crystal; space group; case; theory; substitutional energy [eV]
Pt4Si4Zr3; C2/m; substitutional Bi impurity at the Si site (BiSi) (next to 6 Pt and 3 Zr), 1 in 12; r2SCAN; 3.0
WMoS3Se; P-3m1; I substituting for Se, 1 in 6; rVV10; 1.4